First-principles data

Q: What does DFT (r2SCAN) give for largely disordered Cd3Ni on amorphous HfO2 with 7 O/nm² between them (remark: a learned potential made the glass; this method failed its lab check)?
A: The Φ$_m$,eff is 5.063 eV.

Task: estimate the r²SCAN+rVV10 result for orthorhombic CaAg (001) on tetragonal SrTiN$_2$ (001).
Answer: minimum atom–atom distance between film and substrate 2.37 Å and interfacial dipole energy 1.74 eV

Q: What does r²SCAN+rVV10 with HSE06 band edges give for a D03 Fe$_3$Al (110) contact to tetragonal Si$_3$Ge (112) [diamond structure (110)] (remark: this method failed a lab check: a barrier's change between two metals on one substrate)?
A: The E$_c$ − E$_F$ at the interface is 0.30 eV and the E$_F$ − E$_v$ at the interface is 0.52 eV.

Task: estimate the r²SCAN+rVV10 result for TiN(001) on TiSi2(111) (C54 structure).
Answer: work of separation 1.32 J/m², adhesion energy W$_{ad}$ (capped at twice the metal's surface energy) 1.32 J/m², Young's contact angle 105 ° and interfacial separation 1.99 Å